When F on P's site in zinc-blende BP (F-43m) (neutral, F relaxed off the site) is calculated with hybrid DFT (HSE06) (remark: from a small supercell, whose images affect the defect strongly), the on-site force constant of F (softest direction) is 2.9 eV/Å², the on-site force constant of F (intermediate direction) is 2.9 eV/Å² and the on-site force constant of F (stiffest direction) is 20.6 eV/Å².
We ran DFT (r2SCAN) on the F(As) defect in zinc-blende gallium arsenide (F-43m) (charge state 0, optimized geometry with off-center F, similar to an interstitial-vacancy complex) and found that its on-site force constant of F (softest direction) is 1.5 eV/Å², its on-site force constant of F (intermediate direction) is 2.6 eV/Å² and its on-site force constant of F (stiffest direction) is 6.6 eV/Å².